compound, symmetry, case, functional, remark, result
ZnLi₂GeO₄, Pc, -, DFT-HSE06, -, calculated least direct gap 5.10 eV; calculated band gap with spin-orbit coupling 5.09 eV; density 4.12 g/cm³; energy above competing phases -36 meV/atom
Pd₃Ta₂S₈, Pbam, -, r²SCAN+rVV10, -, density 6.01 g/cm³; energy above competing phases -4 meV/atom; cohesive energy 5.03 eV/atom
Nb₅Si₃ (0001), P6₃/mcm, -, DFT-PBEsol, -, surface energy 2.21 J/m²
MgAsSe₃, C2/m, -, r²SCAN+rVV10, -, magnetic moment 0.00 μB per atom
Ga₄NiHo, Cmcm, no spin, DFT-r2SCAN, -, formation energy -0.57 eV per atom
CsSH, I4/m, -, r²SCAN+rVV10, -, depth of the self-trapped hole's level 1.02 eV; hole self-trapping energy 0.31 eV
GaZn₃AgS₅ (012), P1, -, DFT-r2SCAN, -, surface energy 0.46 J/m²
GaZnAgS₃, Cm, -, DFT-HSE06, -, calculated least direct gap 1.98 eV
FeVAs₂, Pmc2₁, -, DFT-r2SCAN, -, energy of the cheapest swap of two unlike atoms 0.32 eV
Ti₈O₁₃, R3̄, -, r²SCAN+U+rVV10, -, magnetic moment 0.00 μB per atom
Bi₂La₄Te, P4/mmm, -, r²SCAN+rVV10, the magnetic order is undecided, largest atomic moment 0.07 μB; magnetisation 0.03 T; size of the spin polarisation at Fermi level 10 %; lead of parallel spins over the best other order 0.0 meV per magnetic atom
PrPt2In6Sn, I4/mmm, (001) surface, RPBE, -, surface energy 0.55 J/m²
In₂Zr₆N, Fm3̄m, B interstitial defect, DFT-r2SCAN, -, binding energy of one added B atom 1.91 eV; volume that one added B atom takes up 10.4 Å³; change of the cell's net moment with one B atom added -7.96 μB
AgPd2Se3, P-3m1, -, DFT-r2SCAN, -, formation energy -0.32 eV per atom
ordered Ba₀.₂₅Ca₀.₇₅TiO₃, P4/mmm, element: O, r²SCAN+U, -, energy of a vacancy of O in a face 4.90 eV
Rb3Li(O2)4, I4/mmm, -, DFT-HSE06, -, volume 18.0 Å³ per atom